When rhombohedral AlRh$_3$Y$_2$ in R$\bar{3}$m is calculated with r²SCAN+rVV10, the density is 8.09 g cm⁻³, the E$_{compound}$ − E$_{competing}$ phases is 24 meV/atom, the E$_{coh}$ per atom is 5.92 eV/atom and the density of states at the Fermi level is 0.41 per eV per atom.
We ran the study of a defect (r²SCAN, against HSE06's band edges) on Sc incorporated on the As sublattice in tetragonal MgAs$_2$ in I4$_1$22 and found that its ΔE$_f$ of the defect at midgap under optimal growth conditions for its formation is 3.59 eV.
We ran r²SCAN+rVV10 on La4Sn3 in I-43d and found that its atomic volume is 33.5 Å^3/atom.
When tetragonal CoHf$_4$Ge in P4/mcc is calculated with r2SCAN, the density is 12.56 g cm⁻³, the E$_{compound}$ − E$_{competing}$ phases is 69 meV/atom, the E$_{coh}$ per atom is 6.10 eV/atom and the density of states at the Fermi level is 1.13 per eV per atom.
We ran r2SCAN on tetragonal Ru$_2$MgY$_3$ in P4/mmm and found that its magnetization M is 0.00 μ_B/atom.
When rhombohedral Sn$_2$BaP$_2$ in R$\bar{3}$m is calculated with r2SCAN, the density is 5.20 g cm⁻³, the E$_{compound}$ − E$_{competing}$ phases is 23 meV/atom and the E$_{coh}$ per atom is 3.64 eV/atom.
When triclinic MoSn$_3$Cu$_8$S$_{12}$ in P1 is calculated with B3LYP, the magnetization M is 0.00 μ_B/atom.
When Se at an interstitial site in gadolinium gallium garnet (Ga$_5$Gd$_3$O$_{12}$) is calculated with r2SCAN (remark: with the framework broken), the binding energy of an extra selenium atom to the host lattice is -5.19 eV.
When the monoclinic Cd$_2$Si$_2$As$_3$P (30$\bar{1}$) surface in C2 is calculated with r2SCAN, the surface energy is 0.69 J/m².
When tetragonal Al$_3$Ru in P4$_2$/mnm is calculated with HSE06, the calculated direct gap E$_g$^dir is 1.22 eV.
When orthorhombic Mo$_2$WTi$_3$B$_4$ in Amm2 is calculated with r2SCAN, the magnetization M is 0.00 μ_B/atom.
We ran a search for surface states (r²SCAN+rVV10) on orthorhombic Cu$_2$BaTe$_2$ in Pnma (remark: may differ on a face or cut of like energy) and found that its calculated band gap of the surface at the semilocal level is 0.75 eV.